Computed values

an extra Mg atom in amorphous Si4O5N2, charge +1, mean over cells' lowest sites
functional: r2SCAN
remark: this method missed its lab check; a learned potential made the glass
d$_{min}$(Mg–X), X = any neighbouring atom: 2.00 Å